At the PET-MAD-S 1.6 (machine-learned potential) level, francium potassium silver antimonide (FrK2Ag3Sb2) (R-3m) (using the FrRb2Ag3Sb2 cell parameters) shows a second-order elastic constant C44 of 12.34 GPa, a polycrystalline Poisson's ratio ν (Hill average) of 0.265, a polycrystalline P-wave velocity of 2.293 km s⁻¹, a S-wave velocity of the polycrystalline material of 1.297 km s⁻¹ and a Debye temperature from elastic constants of 130.5 K.